Simulation summary

MgZrSi2O7 in C2, neutral Si vacancy, 33-atom cell, from the pure elements by WC (remark: doubtful: it includes the strain energy of another functional's geometry) => formation energy 15.2 eV
rhombohedral La2Ir3Ga in R-3m, no. 166, neutral missing La atom (v_La), relative to the pure elements, supercell of 24 atoms by GGA-PBEsol => formation energy 2.6 eV
cubic Ca6GeO8 in Fm-3m, no. 225, neutral Li interstitial (Li_i), relative to the pure elements, supercell of 30 atoms by LDA (remark: doubtful: it includes the strain energy of another functional's geometry) => formation energy -0.4 eV
tetragonal Ba2Al4Si3Ge in P-4m2, no. 115, neutral missing Si atom (v_Si) (5-fold site), relative to the pure elements, supercell of 30 atoms by optB88-vdW (remark: doubtful: it includes the strain energy of another functional's geometry) => formation energy 1.6 eV
trigonal LiGeBiTe3 in P3m1, no. 156, neutral Te on the Bi site (Te_Bi), relative to the pure elements, supercell of 24 atoms by LDA (remark: doubtful: it includes the strain energy of another functional's geometry) => formation energy 1.3 eV
trigonal SrZrTeO6 in P312, no. 149, neutral Li interstitial (Li_i), relative to the pure elements, supercell of 27 atoms by r²SCAN => formation energy -1.2 eV
CdZn2Se3, neutral Zn on the Cd site (Zn_Cd) in a sheet, relative to the pure elements, supercell of 36 atoms by HSE (remark: doubtful: it includes the strain energy of another functional's geometry) => formation energy -0.4 eV
rhombohedral MgCdZn2Te4 in R3m, no. 160, neutral missing Te atom (v_Te) (next to 3 Mg and 1 Zn), relative to the pure elements, supercell of 32 atoms by GGA-PBEsol => formation energy 3.2 eV
rhombohedral Ca2Rh3Zn in R-3m, no. 166, neutral Rh on the Zn site (Rh_Zn), relative to the pure elements, supercell of 24 atoms by r²SCAN => formation energy 0.1 eV
trigonal Au3Ag7Al in P3, no. 143, neutral Ag on the Au site (Ag_Au), relative to the pure elements, supercell of 33 atoms by OFR2 (remark: doubtful: it includes the strain energy of another functional's geometry) => formation energy 0.2 eV
YPt2Ge in P63/mmc, neutral Pt vacancy, 32-atom cell, from the pure elements by GGA-PBEsol => formation energy 1.6 eV
Zr2TiMoC4 in C2/m, neutral C vacancy (next to 1 Mo, 2 Ti and 3 Zr), 32-atom cell, from the pure elements by r2SCAN+SOC (remark: doubtful: it includes the strain energy of another functional's geometry) => formation energy 0.5 eV
Ga4Al3P4As3 in Imm2, neutral P vacancy (site 1 of 4), 28-atom cell, from the pure elements by r2SCAN+rVV10 (remark: doubtful: it includes the strain energy of another functional's geometry) => formation energy 4.6 eV
hexagonal Sc10Ge3Te3 in P-62m, no. 189, neutral missing Sc atom (v_Sc) (next to 2 Ge, 10 Sc and 3 Te), relative to the pure elements, supercell of 32 atoms by r2SCAN+D3(BJ)-ATM => formation energy 1.8 eV
Ge7S2SeTe4 in Cm, neutral S vacancy (site 1 of 2), 42-atom cell, from the pure elements by r²SCAN (remark: doubtful: it includes the strain energy of another functional's geometry) => formation energy 1.8 eV
monoclinic BeZn6S4Te3 in Cm, no. 8, neutral interstitial Be (Be_i), relative to the pure elements, supercell of 28 atoms by GGA-PBEsol => formation energy 2.4 eV